Relaxed structures from a DFT study of these cases:
- solid Co(C6H12N3OS)3 (C6H12N3OS has SMILES CN(C)C(=O)N=C([S-])N(C)C); molecular crystal
- gaseous Co(C6H12N3OS)3 (C6H12N3OS has SMILES CN(C)C(=O)N=C([S-])N(C)C)

They can include metastable forms, forms that only their symmetry keeps from distorting, and reference structures, such as a clean host or a free molecule. Many lattices were held, and may come from another functional.

The crystal (Co(C6H12N3OS)3), relaxed in rev-vdW-DF2 with the lattice free:
{"group": "P2_1/c", "cell": {"a": 13.019, "b": 11.929, "c": 18.061, "beta": 107.53}, "sites": [["C", "4e", 0.0467, 0.0112, 0.1017], ["C", "4e", 0.0503, 0.5003, 0.8659], ["C", "4e", 0.0795, 0.2119, 0.0916], ["C", "4e", 0.0876, 0.6169, 0.1028], ["C", "4e", 0.092, 0.0894, 0.5909], ["C", "4e", 0.1029, 0.6463, 0.4157], ["C", "4e", 0.151, 0.2075, 0.7882], ["C", "4e", 0.2467, 0.0288, 0.7991], ["C", "4e", 0.257, 0.1374, 0.9179], ["C", "4e", 0.2647, 0.6756, 0.805], ["C", "4e", 0.3416, 0.5901, 0.9353], ["C", "4e", 0.3639, 0.0509, 0.0345], ["C", "4e", 0.3821, 0.1251, 0.3042], ["C", "4e", 0.4157, 0.6423, 0.5128], ["C", "4e", 0.4215, 0.6251, 0.1741], ["C", "4e", 0.4568, 0.2355, 0.2188], ["C", "4e", 0.458, 0.6853, 0.8671], ["C", "4e", 0.4673, 0.5606, 0.6448], ["Co", "4e", 0.2918, 0.2346, 0.5786], ["H", "4e", 0.0148, 0.0482, 0.9315], ["H", "4e", 0.0232, 0.6788, 0.0979], ["H", "4e", 0.0323, 0.0454, 0.3101], ["H", "4e", 0.0642, 0.5082, 0.6645], ["H", "4e", 0.0659, 0.1818, 0.7777], ["H", "4e", 0.0663, 0.5886, 0.8571], ["H", "4e", 0.1084, 0.6583, 0.3561], ["H", "4e", 0.1163, 0.6255, 0.0517], ["H", "4e", 0.1214, 0.0005, 0.0863], ["H", "4e", 0.1215, 0.0381, 0.4075], ["H", "4e", 0.1342, 0.7219, 0.4495], ["H", "4e", 0.1534, 0.5739, 0.4415], ["H", "4e", 0.1554, 0.6344, 0.1557], ["H", "4e", 0.1618, 0.2084, 0.3142], ["H", "4e", 0.1689, 0.2104, 0.7326], ["H", "4e", 0.1717, 0.5206, 0.2759], ["H", "4e", 0.1931, 0.6468, 0.8196], ["H", "4e", 0.2575, 0.734, 0.2919], ["H", "4e", 0.2692, 0.6315, 0.7523], ["H", "4e", 0.2752, 0.0547, 0.7501], ["H", "4e", 0.2774, 0.6298, 0.9545], ["H", "4e", 0.3074, 0.523, 0.3399], ["H", "4e", 0.308, 0.1349, 0.2557], ["H", "4e", 0.3171, 0.5028, 0.9185], ["H", "4e", 0.3495, 0.6991, 0.5153], ["H", "4e", 0.3589, 0.672, 0.1899], ["H", "4e", 0.374, 0.1706, 0.3555], ["H", "4e", 0.3961, 0.0358, 0.3196], ["H", "4e", 0.4027, 0.6165, 0.4524], ["H", "4e", 0.4074, 0.5931, 0.6719], ["H", "4e", 0.4116, 0.6354, 0.1116], ["H", "4e", 0.4128, 0.5349, 0.1847], ["H", "4e", 0.4158, 0.5874, 0.9843], ["H", "4e", 0.4666, 0.1216, 0.8453], ["H", "4e", 0.4922, 0.6885, 0.5329], ["H", "4e", 0.4987, 0.0192, 0.1727], ["N", "4e", 0.0072, 0.1254, 0.0845], ["N", "4e", 0.0373, 0.1845, 0.5877], ["N", "4e", 0.0427, 0.5057, 0.1052], ["N", "4e", 0.2248, 0.1286, 0.8387], ["N", "4e", 0.3206, 0.0567, 0.9567], ["N", "4e", 0.3591, 0.6528, 0.8712], ["N", "4e", 0.4208, 0.5445, 0.5615], ["N", "4e", 0.4555, 0.7432, 0.8041], ["N", "4e", 0.473, 0.166, 0.2809], ["O", "4e", 0.1785, 0.1834, 0.1046], ["O", "4e", 0.3609, 0.1226, 0.0869], ["O", "4e", 0.3619, 0.2222, 0.691], ["S", "4e", 0.2063, 0.2466, 0.4548], ["S", "4e", 0.2186, 0.0688, 0.579], ["S", "4e", 0.4296, 0.1501, 0.5547]]}

A free molecule (18 C, 1 Co, 36 H, 9 N, 3 O and 3 S atoms), relaxed in rev-vdW-DF2:
70
pbc="F F F"
H -1.863 -1.506 -2.496
H -3.576 -2.016 -2.484
H -2.868 -1.339 -3.98
H -4.529 1.672 -2.79
H -5.286 0.052 -2.956
H -4.211 0.669 -4.244
H -2.578 -2.243 1.466
H -3.113 -2.37 3.167
H -2.588 -3.842 2.295
H 0.52 -3.209 4.065
H -0.621 -4.495 3.548
H -1.113 -3.318 4.8
H 1.041 -4.015 -0.577
H 2.583 -4.132 0.325
H 1.296 -3.021 0.889
H 3.172 -3.487 -2.413
H 4.29 -3.229 -1.042
H 3.888 -1.866 -2.138
H -1.892 4.695 1.446
H -3.445 4.27 2.208
H -3.355 5.657 1.077
H -5.269 3.39 -0.457
H -4.211 4.03 -1.736
H -4.781 5.114 -0.426
H 3.675 1.595 3.638
H 3.962 1.013 1.978
H 4.906 0.328 3.337
H 3.031 -2.374 3.826
H 2.463 -1.239 5.071
H 4.193 -1.25 4.603
H 1.821 3.559 -2.545
H 1.202 2.861 -4.063
H 2.907 3.406 -3.958
H 4.066 1.669 -4.355
H 3.207 0.098 -4.271
H 4.35 0.549 -2.985
N -3.03 1.914 -1.114
N 0.936 -1.36 2.823
N 2.329 -0.277 -1.714
O -1.804 -0.085 -0.755
O -1.029 -0.613 1.716
O 0.598 -1.11 -0.317
S -1.382 2.219 1.105
S 1.451 1.041 1.519
S 0.452 1.74 -1.33
C -2.636 0.655 -1.388
C -0.35 -1.44 2.416
C 1.723 -1.187 -0.928
C -2.615 2.608 -0.058
C 1.73 -0.328 2.555
C 1.834 0.924 -1.995
N -3.225 0.078 -2.488
N -1.024 -2.566 2.826
N 2.391 -2.38 -0.784
N -3.265 3.799 0.136
N 2.941 -0.358 3.195
N 2.531 1.621 -2.947
C -2.861 -1.27 -2.881
C -4.377 0.652 -3.154
C -2.403 -2.763 2.414
C -0.529 -3.443 3.868
C 1.788 -3.442 0.005
C 3.496 -2.76 -1.644
C -2.977 4.647 1.28
C -4.447 4.097 -0.665
C 3.92 0.704 3.032
C 3.167 -1.361 4.231
C 2.088 2.928 -3.405
C 3.595 0.945 -3.679
Co -0.291 0.492 0.302

A free molecule (18 C, 1 Co, 36 H, 9 N, 3 O and 3 S atoms), relaxed in rev-vdW-DF2:
70
pbc="F F F"
H -4.608 1.504 -2.762
H -4.279 0.492 -4.207
H -5.318 -0.139 -2.896
H -1.852 -1.595 -2.452
H -2.874 -1.477 -3.929
H -3.552 -2.148 -2.415
H -2.475 -2.293 1.442
H -3.022 -2.469 3.135
H -2.422 -3.903 2.248
H 0.631 -3.145 4.074
H -0.425 -4.483 3.51
H -1.009 -3.359 4.772
H 1.115 -3.99 -0.54
H 2.666 -4.08 0.351
H 1.367 -2.982 0.916
H 3.224 -3.437 -2.404
H 4.346 -3.172 -1.036
H 3.928 -1.812 -2.13
H -1.995 4.686 1.367
H -3.51 4.213 2.176
H -3.504 5.584 1.022
H -5.36 3.229 -0.455
H -4.345 3.895 -1.754
H -4.934 4.97 -0.446
H 3.114 -2.197 3.887
H 2.462 -1.073 5.101
H 4.202 -1.009 4.676
H 3.582 1.798 3.63
H 3.945 1.183 1.998
H 4.874 0.578 3.403
H 1.747 3.565 -2.603
H 1.152 2.837 -4.116
H 2.844 3.418 -4.008
H 3.209 0.108 -4.276
H 4.344 0.607 -3.001
H 4.032 1.697 -4.39
N -3.09 1.819 -1.117
N 0.987 -1.282 2.834
N 2.337 -0.247 -1.721
O -1.796 -0.134 -0.747
O -0.999 -0.602 1.727
O 0.631 -1.094 -0.303
S -1.419 2.213 1.07
S 1.438 1.111 1.493
S 0.416 1.733 -1.366
C -2.662 0.568 -1.377
C -0.292 -1.41 2.42
C 1.752 -1.159 -0.922
C -2.681 2.543 -0.079
C 1.747 -0.225 2.563
C 1.817 0.94 -2.017
N -3.254 -0.046 -2.456
N -0.923 -2.565 2.815
N 2.441 -2.339 -0.77
N -3.366 3.715 0.107
N 2.946 -0.196 3.225
N 2.5 1.638 -2.979
C -4.43 0.485 -3.114
C -2.859 -1.391 -2.831
C -2.287 -2.818 2.385
C -0.4 -3.434 3.851
C 1.859 -3.403 0.032
C 3.545 -2.708 -1.635
C -3.081 4.592 1.23
C -4.567 3.963 -0.681
C 3.192 -1.173 4.28
C 3.883 0.901 3.058
C 2.032 2.93 -3.454
C 3.579 0.974 -3.7
Co -0.293 0.498 0.292
